At the r²SCAN level, the Ti-N pair (Ti on Al's site and interstitial N) in cubic Al (Fm-3m) (supercell with 108 lattice sites) (remark: not checked against measurements; the interaction reaches far, so further shells and periodic images may matter; only an order of magnitude, with no vibrational entropy) shows a log₁₀ K_pair at 100 °C (dilute-limit equilibrium ratio of pair concentration to the product of isolated-solute concentrations, all per host atom) of 2.9 and a log₁₀ K_pair at 400 °C (dilute-limit equilibrium ratio of pair concentration to the product of isolated-solute concentrations, all per host atom) of 2.1. At the RPBE on rescaled r2SCAN geometries level, the O-O pair (interstitial O) in cubic Cu (Fm-3m) (supercell with 108 lattice sites) (remark: not checked against measurements; only an order of magnitude, with no vibrational entropy) shows a log₁₀ K_pair at 100 °C (dilute-limit equilibrium ratio of pair concentration to the product of isolated-solute concentrations, all per host atom) of 4.5 and a log₁₀ K_pair at 400 °C (dilute-limit equilibrium ratio of pair concentration to the product of isolated-solute concentrations, all per host atom) of 2.8.